Q: What does mBEEF give for the (001) facet of Al3Y2Si2 (C2/m, monoclinic) (19.3 Å film)?
A: The computed band-gap energy is 0.00 eV.

Task: estimate the HSE06 hybrid DFT result for the (10-10) surface of CaZnO2 (P3121) (15.7 Å film).
Answer: mean nearest-neighbour distance 1.989 angstrom, geometric slab thickness excluding atomic radii 14.40 angstrom and minimum interatomic distance 1.818 angstrom

Q: What does r2SCAN meta-GGA give for the (11-20) facet of Nb2C (P-3m1, trigonal) (4.7 Å film)?
A: The work function Φ is 3.33 eV.

Task: estimate the DFT (PBEsol) result for ZnHgBe2TeSe3 (Cm, monoclinic).
Answer: hole eff. mass (directional harmonic avg.) 0.257 mₑ and ΔH_mix relative to Be2HgZnTe4 (P3m1) and Be2HgZnSe4 (P3m1) 30.18 meV per atom

Task: estimate the DFT (PBEsol) result for the (100) facet of Cu2SrSiS4 (I-42m, tetragonal) (6.1 Å film).
Answer: VBM depth below vacuum 4.96 eV

Q: What does DSH give for the neutral H interstitial in CoK3N6O12 (Fm-3, cubic) (44-atom cell)?
A: The computed energy gap between occupied and unoccupied states is 5.237 eV, the total spin magnetic moment of the cell is 1 μ_B and the highest spin moment of any atom is 0.305 μ_B.

Task: estimate the r²SCAN+SOC result for the (110) facet of CuAgHf2 (P4mm, tetragonal) (11.7 Å film).
Answer: computed band-gap energy 0.00 eV

Task: estimate the HSE06 hybrid DFT result for a neutral Ti vacancy defect in Ni5TiAs (P4/mmm, tetragonal) (28-atom cell, from the pure elements) (remark: doubtful: it includes the strain energy of another functional's geometry).
Answer: formation energy E_f 2.71 eV

Q: What does r²SCAN+D3(BJ) give for RbCs2I3Br6 (C2/m, monoclinic)?
A: The computed band-gap energy is 2.10 eV.

Task: estimate the TM result for Ru at the Nb position in NbScMg2O6 (R3, rhombohedral) (1 in 4) (remark: doubtful).
Answer: computed widest DOS gap near the Fermi level E_F 1.628 eV

Task: estimate the SG4 result for Zr at the Hf position in PdHf2Si2 (P4/mbm, tetragonal) (1 in 12).
Answer: D(E) averaged from about 0.4 eV below to about 0.4 eV above E_F 0.348 states/eV per atom

Q: What does BEEF-vdW give for ScIn2S4 (Imma)?
A: The D(E) averaged from about 0.4 eV below to about 0.4 eV above E_F is 0.420 states/eV per atom.